Simulation summary

rev-vdW-DF2 gives Mo(C6H6)(CO)3 adsorbed on the Mo(110) surface precovered with 9.1 × 10^14 NH/cm² (1.75 nm² cell) (remark: the layer rearranges into a lower form than its reference) a shortest Mo_ads–Mo_surf distance of 2.89 Å, a smallest bond length between C of the adsorbate and Mo of the surface of 2.10 Å, a smallest bond length between O of the adsorbate and Mo of the surface of 2.08 Å, a d_max(Mo-C) within the adsorbate of 2.37 Å, a longest C-C bond length in the adsorbate of 1.43 Å and a d_max(C-O) within the adsorbate of 1.37 Å.
rev-vdW-DF2 predicts that MoF5 on Mo3Si(110) with Si termination and an I precoverage of 5.2 per nm² (1.35 nm² cell) has a shortest Mo_ads–Mo_surf distance of 2.50 Å, a smallest bond length between Mo of the adsorbate and Si of the surface of 2.88 Å, a smallest bond length between F of the adsorbate and Mo of the surface of 2.10 Å, a smallest bond length between F of the adsorbate and Si of the surface of 1.72 Å and a d_max(Mo-F) within the adsorbate of 2.23 Å.